Computed values

- zinc-blende gallium antimonide: the RPA on a second structure type (on r²SCAN's orbitals) relative energy of the rock-salt form by the RPA 276 meV per atom